* hexagonal CrNi5 (No. 189): DFT (PBEsol) volume 10.4 Å³ per atom